We ran r2SCAN+U on Ra2CuHgO4 in P4/mmm and found that its theoretical smallest valence-to-conduction band separation at the same k-point is 1.71 eV and its theoretical fundamental gap including spin–orbit effects is 0.84 eV. We ran r²SCAN on Hf2C in Fd-3m and found that its Hf 5d PDOS per atom integrated over occupied states is 2.9, its occupied Hf 5d band center relative to the Fermi level is -2.43 eV, its C 2p PDOS per atom integrated over occupied states is 3.3 and its occupied C 2p band center relative to the Fermi level is -3.61 eV. When TiNbCu4 in Immm is calculated with r²SCAN, the abs(C_Q) for Nb is 74.0 MHz, the highest zero-field quadrupole resonance frequency of the Nb nuclei is 12.3 MHz, the principal EFG component V_zz at the Cu site is 3.29 ×10²¹ V/m², the EFG asymmetry parameter η at the Cu site is 0.01, the abs(C_Q) for Cu is 17.5 MHz and the highest zero-field quadrupole resonance frequency of the Cu nuclei is 8.75 MHz. When CaRhPt in Imma is calculated with r²SCAN, the ħω_p is 4.58 eV, the rms electron group velocity at E_F is 5.52 ×10⁵ m/s, the electrical resistivity times electron MFP is 14.0 ×10⁻¹⁶ Ω m², the lowest plasma frequency ω_p is 4.46 eV, the max. plasma freq. is 4.75 eV and the resistivity × MFP along the best axis is 13.5 ×10⁻¹⁶ Ω m². We ran r2SCAN+rVV10 on C22H22CoN8O6S2 in P-1 and found that its elastic constant C11 is 18.6 GPa, its elastic constant C12 is 5.8 GPa, its elastic constant C13 is 9.6 GPa, its elastic constant C22 is 31.2 GPa, its elastic constant C23 is 14.3 GPa and its elastic constant C33 is 35.0 GPa. When C14H23NOSi in P-1 is calculated with r2SCAN+rVV10 shifted to the HSE06 gap, the lowest photon energy with direct absorption coefficient α_dir ≥ 1 μm⁻¹ is 6.88 eV, the theoretical absorption onset relative to the band gap is 0.40 eV, the lowest photon energy with direct absorption coefficient α_dir ≥ 10 μm⁻¹ is 7.34 eV, the direct contribution to the absorption coefficient at 589 nm is 0.00 per μm and the theoretical maximum power conversion efficiency of a 0.5 μm thick solar cell from direct absorption is 0.0 %. When Ru2TiSi in P4/mmm is calculated with r²SCAN, the unscreened Drude plasma energy is 1.48 eV, the minimum principal-axis bare plasma energy ħω_p,min is 1.42 eV, the lowest plasmon energy is 19.58 eV, the onset of interband transitions is 0.47 eV, the solar absorptance of an opaque sample is 47 % and the luminous transmittance T_lum for a 10 nm thin film is 16 %. We ran r²SCAN on Y6CN2S3 in C2/m and found that its volume-normalized absorption cross section of a small nanosphere in water (400–700 nm) is 11 μm²/μm³ and its volume-normalized absorption cross section of a small nanosphere in water (700–1350 nm) is 25 μm²/μm³. We ran r²SCAN on Rb3Pu(AsO4)2 in C2/m and found that its first-neighbor distance r(As–O) is 1.66 Å, its first-neighbor distance r(Pu–O) is 2.35 Å and its first-neighbor distance r(Rb–O) is 2.76 Å. When LaRuSi2 in P21/m is calculated with r²SCAN, the maximum ρλ over the transport axes is 30.8 ×10⁻¹⁶ Ω m². We ran r²SCAN on Ca2PdZn2 in C2/c and found that its maximum ρλ over the transport axes is 24.1 ×10⁻¹⁶ Ω m². When ordered Ba3Sb1.5As0.5 in P21/c is calculated with r2SCAN+rVV10, the Ba 5p PDOS per atom integrated over occupied states is 6.0, the occupied Ba 5p band centre relative to the VBM is -13.23 eV, the Sb 5s PDOS per atom integrated over occupied states is 1.8, the occupied Sb 5s band centre relative to the VBM is -7.45 eV, the Sb 5p PDOS per atom integrated over occupied states is 4.9 and the occupied Sb 5p band centre relative to the VBM is -0.63 eV. We ran r²SCAN on Y3Ir2Al3 in Pnma and found that its Y 4d PDOS per atom integrated over occupied states is 2.0, its occupied Y 4d band center relative to the Fermi level is -2.25 eV, its Ir 5d PDOS per atom integrated over occupied states is 8.2, its occupied Ir 5d band center relative to the Fermi level is -2.97 eV, its Al 3p PDOS per atom integrated over occupied states is 2.2 and its occupied Al 3p band center relative to the Fermi level is -2.72 eV. We ran r2SCAN+rVV10 on CsNdS2 in P63/mmc and found that its energy separation between the two highest valence bands is 0.00 eV. When hR6-calcium disilicide is calculated with r²SCAN, the principal EFG component V_zz at the Ca site is -0.08 ×10²¹ V/m², the EFG asymmetry parameter η at the Ca site is 0.00, the abs(C_Q) for Ca is 0.080 MHz and the highest zero-field quadrupole resonance frequency of the Ca nuclei is 0.017 MHz. We ran r2SCAN+rVV10 on Fr2NaEuI6 in Fm-3m and found that its theoretical band gap is 0.00 eV. When Zr2TiAu in Ama2 is calculated with r²SCAN, the ħω_p is 2.57 eV, the rms electron group velocity at E_F is 2.31 ×10⁵ m/s, the electrical resistivity times electron MFP is 18.7 ×10⁻¹⁶ Ω m², the lowest plasma frequency ω_p is 2.36 eV, the max. plasma freq. is 2.68 eV and the resistivity × MFP along the best axis is 17.4 ×10⁻¹⁶ Ω m². When Ag2GeF6 in P21/c is calculated with r²SCAN, the enthalpy of formation is -2.05 eV per atom. We ran r²SCAN on Ag3O2(SeO4) in Cmc21 and found that its maximum ρλ over the transport axes is 315 ×10⁻¹⁶ Ω m². We ran r²SCAN on ordered Hf1.5Zr0.5Pd in P4mm and found that its mean atomic volume is 19.5 Å^3/atom. When Li3AgNp2S6 in C2/m is calculated with r²SCAN, the average Bader charge of Li is 0.91 e, the average Bader charge of Ag is 0.46 e, the average Bader charge of Np is 2.02 e and the average Bader charge of S is -1.20 e. We ran r²SCAN on Na2Ag2PuSe4 in C2/m and found that its average QTAIM atomic volume of Na is 10.4 Å^3, its average QTAIM atomic volume of Ag is 20.6 Å^3, its average QTAIM atomic volume of Pu is 19.9 Å^3 and its average QTAIM atomic volume of Se is 34.2 Å^3. We ran r2SCAN+rVV10 on C28H24N6 in P-1 and found that its energy above the convex hull is 180 meV per atom, its cohesive energy per atom is 5.19 eV per atom and its D_calc is 1.41 g/cm3. We ran r2SCAN+rVV10 on KLiSbBr6 in P312 and found that its mean atomic volume is 32.6 Å^3/atom.